First-principles data

We ran r2SCAN on Ce₃EuErN₅ (P-1) and found that its D_calc is 8.48 g/cm³, its E_compound − E_competing phases is 15 meV per atom and its electronic DOS g(EF) is 0.69 per eV per atom.

We ran r2SCAN+rVV10 on MnPt₂AsF₃ (Pc) and found that its D_calc is 9.24 g/cm³, its E_compound − E_competing phases is 96 meV per atom, its E_coh is 4.74 eV atom⁻¹ and its electronic DOS g(EF) is 0.27 per eV per atom.

When Li2FeO3 (C2/m) is calculated with r2SCAN+U, the D_calc is 3.88 g/cm³ and the E_compound − E_competing phases is 24 meV per atom.

We ran r2SCAN+rVV10 on RhZn₃As₃ (P1) and found that its D_calc is 6.66 g/cm³, its E_compound − E_competing phases is 85 meV per atom, its E_coh is 3.13 eV atom⁻¹ and its electronic DOS g(EF) is 0.10 per eV per atom.

When Ca3Co2O5 (Pmn21) is calculated with r2SCAN+U, the D_calc is 4.05 g/cm³ and the E_compound − E_competing phases is 23 meV per atom.

When CaLaNi₆Cu₄ (P6/mmm) is calculated with PBEsol, the D_calc is 7.83 g/cm³ and the electronic DOS g(EF) is 0.61 per eV per atom.

When Sr₃HfO₅ (Pmc2₁) is calculated with r2SCAN, the D_calc is 6.00 g/cm³, the E_compound − E_competing phases is 59 meV per atom and the E_coh is 6.18 eV atom⁻¹.

When YBiCoS₅ (P1) is calculated with r2SCAN+rVV10, the D_calc is 4.90 g/cm³, the E_compound − E_competing phases is 190 meV per atom and the E_coh is 4.31 eV atom⁻¹.

We ran r2SCAN on MnCuGe (F-43m) and found that its D_calc is 6.50 g/cm³, its E_coh is 3.66 eV atom⁻¹ and its electronic DOS g(EF) is 0.198 per eV per atom.

We ran r2SCAN on Sr₂LaO₃ (Pnma) and found that its D_calc is 4.87 g/cm³, its E_compound − E_competing phases is 89 meV per atom, its E_coh is 5.61 eV atom⁻¹ and its electronic DOS g(EF) is 0.12 per eV per atom.

We ran r2SCAN+U on Ti₂GeO₅ (P2₁/c) and found that its D_calc is 4.35 g/cm³ and its E_compound − E_competing phases is 36 meV per atom.

We ran r2SCAN on SrLaCuN₂ (Pnma) and found that its D_calc is 5.65 g/cm³, its E_compound − E_competing phases is 91 meV per atom and its E_coh is 4.69 eV atom⁻¹.

When ScTi₃O₆ (C2/c) is calculated with r2SCAN+U, the D_calc is 4.19 g/cm³ and the E_compound − E_competing phases is 50 meV per atom.

We ran r2SCAN on CuZn2O3 (Pm) and found that its D_calc is 5.87 g/cm³, its E_compound − E_competing phases is 36 meV per atom and its E_coh is 3.87 eV atom⁻¹.

When CrVO₃ (P1) is calculated with r2SCAN+U, the D_calc is 5.04 g/cm³ and the E_compound − E_competing phases is 9 meV per atom.

When Sr₇Ru₂O₁₂ (R32) is calculated with r2SCAN, the D_calc is 5.29 g/cm³, the E_compound − E_competing phases is -14 meV per atom and the E_coh is 5.34 eV atom⁻¹.